DFT results

1. CH3CH(C)NC(CH3)O_ads on cobalt (0001): rev-vdW-DF2 shortest bond from adsorbate C to surface Co 1.81 Å, shortest bond from adsorbate N to surface Co 1.94 Å, shortest bond from adsorbate O to surface Co 1.97 Å, longest C-C bond length within the adsorbate 1.52 Å, longest C-N bond length within the adsorbate 1.47 Å, C-O bond length within the adsorbate 1.29 Å
2. CH3CH2CH2 on the mixed aluminum/cobalt-terminated CoAl (110) surface: rev-vdW-DF2 shortest bond from adsorbate C to surface Co 2.18 Å, shortest bond from adsorbate C to surface Al 2.19 Å, longest C-C bond length within the adsorbate 1.55 Å